DFT results

amorphous InGaZnO4 quenched at 270 K/ps, O atom (bonded to 2 In and 1 Zn at 1.91 to 2.16 Å), quenched sample no. 5, free of defects by DFT (r2SCAN) (remark: such values missed their lab check; a learned potential made the glass) => quadrupole coupling C_Q of ¹⁷O 2.19 MHz, field-gradient asymmetry η 0.87